According to DFT-PBE, zinc-blende germanium carbide has a theoretical smallest direct gap of 3.136 eV.
According to rigid-ion Morse (force field), trigonal ordered Ge0.5Si0.5O2 in P321, trigonal (-1.6% isotropic strain within the (0001) plane) has an energy relative to the unstrained cell of 4.039 meV/atom and a mean in-plane stress, positive in tension of -2.187 GPa.
According to PET-OMat-S (machine-learned potential), anti-NiAs-type niobium mononitride (+3% isotropic strain within the (0001) plane) has an energy relative to the unstrained cell of 37.60 meV/atom and a mean in-plane stress, positive in tension of 17.59 GPa.
According to PBE+D3(BJ), In2TeSe in Cm (Cm order with 41% unlike pairs) has a formation energy of -0.36 eV/atom.